ThCr2Si2-type BaRu2As2 by r2SCAN meta-GGA → phonon-limited resistivity along the most conductive direction at 300 K 24.89 micro-ohm cm
BaPbF6 (space group R-3, no. 148) by DFT (PBEsol) → crystallographic density Dx 6.34 g/cm3
Bi(C2O4)(OH) (space group Pnma) by HSE06 hybrid DFT → high-frequency relative permittivity 3.28, lowest Γ-point optical vibrational wavenumber -279 cm^-1, highest zone-centre vibrational frequency including the LO shift 3746 cm^-1
CaSmCuCoO6 (space group R3, no. 146) by r2SCAN meta-GGA → formation energy per atom -2.1 eV per atom
In2TiO5 (space group C2, no. 5) by optB86b-vdW → formation energy per atom -2.1 eV per atom
CsKSnClF3 (space group P21/m) by r²SCAN+rVV10 → net magnetic moment μ 0.0 μB per atom
ZrBrClF (space group P21/m) by r2SCAN meta-GGA → transparency bandwidth above the lowest plasmon energy 2.17 eV, width of the energy window where the principal components of Re ε differ in sign 2.15 eV, chroma in the L*a*b* color space 47, L* colour parameter 63, a* -7, b* (yellowness/blueness) 46
YNi2ScO6 (space group R3) by r²SCAN+U → crystallographic density Dx 5.47 g/cm3, energy relative to competing phases 75 meV per atom
SrCa2N2 (space group P-3m1) by r²SCAN, of the electrons alone, at long wavelengths → refractive index 2.346, birefringence 0.075
LiMgZnAl (space group F-43m), no spin by r2SCAN meta-GGA → formation energy per atom -0.1 eV per atom
Na3AcI6 (space group C2, no. 5) by HSE06 hybrid DFT → calculated band gap 4.6 eV
AgHgAuS2 (space group P-1) by r²SCAN+rVV10 → volume per atom 23 Å^3/atom
Nb6CO2 (space group P-31m, no. 162) by linear response in PBEsol → electron-phonon coupling constant λ 0.65
Pt2Al3Si (space group Pn-3m) by r2SCAN meta-GGA → width of the energy window where the principal components of Re ε differ in sign 0.00 eV, chroma in the L*a*b* color space 48, L* colour parameter 88, a* -6, b* (yellowness/blueness) 47, lowest plasma energy ħω_p over all polarisations 6.23 eV
InSe (space group Pnnm, no. 58) by r²SCAN+rVV10 → mean effective mass m* of the heavier charge carrier 0.38 m₀
GeCl2 (space group P-3, no. 147) by r²SCAN+rVV10 → formation energy per atom -0.9 eV per atom